First-principles data

PSe (#14), (0 0 1) slab, top layer P, then Se
functional: r2SCAN+rVV10
change in distance of the outermost P atoms from the slab midplane on relaxation: 0.06 angstrom

In₀.₂₅Sc₀.₇₅TaO₄ (#13), random-alloy phase
functional: r²SCAN
average In–O nearest-neighbor distance: 2.16 angstrom
average Sc–O nearest-neighbor distance: 2.12 angstrom

MnPt₄Zn₃ (#139), (1 0 1) slab, top layer a half layer of Zn, then Pt, Zn, Pt and Mn
functional: r²SCAN
electron work function: 4.71 eV

Ni₀.₇₄₆Al₀.₂₅₄ (#225), random-alloy phase
functional: r²SCAN
cell volume per atom: 11.2 Å^3/atom

pyrite-type magnesium ditelluride, (2 1 0) slab, top layer a half layer of Mg, then Te
functional: r2SCAN+rVV10
change in distance of the outermost Mg atoms from the slab midplane on relaxation: -1.28 angstrom

Cd2GeP4 (Pnma), (100) surface, ending in Cd2GeP2 over 2 P, from the bulk band edges
functional: r²SCAN
ionization energy: 5.10 eV

Ba₂InRuO₆ (#225), (1 0 0) slab, top layer O, then 2 Ba and, on the other side, top layer InRuO₄, then O
functional: r²SCAN
average surface energy of the two slab faces: 1.16 J/m²
offset of occupied surface levels above the VB edge: 0.44 eV
unoccupied surface-state position below the conduction band edge: 0.28 eV
mean direction-averaged surface stress (tensile positive): 1.9 N/m

Sc₂Te₃ (scandium(III) telluride) (#70), N_{Te}, Wyckoff position 16e (0.38, 0.12, 0.12), at the chemical potential limit most favorable to the defect
functional: r2SCAN+rVV10 with HSE06 band edges
ΔHf (EF = E_VBM + Eg/2): 1.48 eV

TlAgTe (#62), Sr_{Ag}
functional: DD-RSH-CAM
(+1/0) thermodynamic transition level above the valence band edge: 1.07 eV
donor ionization energy (+1/0): 0.00 eV

CsCu₃S₂ (#164), (101̄3) slab, top layer a half layer of CsCu₂, then S, from the bulk band edges
functional: HSE
ionization energy: 5.20 eV

zinc blende cadmium telluride, interstitial Br diffusion, singly negative
functional: r²SCAN
remark: this method missed its lab check
barrier to long-range migration in 3D: 0.73 eV

CuSnIrS₄ (#74), (1 0 0) slab, top layer a half layer of Sn, then S
functional: r²SCAN
half the trace of the surface stress tensor (tensile positive): 0.2 N/m